Computed values

## F/Si(100) at a coverage of 3.4 nm⁻² (substrate initially bare with p(2×2) buckled dimers), recoil ejection of SiF from the surface, single trajectory, recoil energy 8.549 eV, whole SiF group kicked along the outward surface normal, 3 Si–Si bonds to the surface, group's Si atom 1.52 Å below the topmost atom, 1.18 nm² cell, 0 K
r²SCAN molecular dynamics results
local moment μ(SiF) (within atomic spheres, t = 108.12 fs): 0.15 Bohr magnetons
local moment μ(SiF) (within atomic spheres, t = 137.54 fs): 0.20 Bohr magnetons
local moment μ(SiF) (within atomic spheres, t = 176.77 fs): 0.25 Bohr magnetons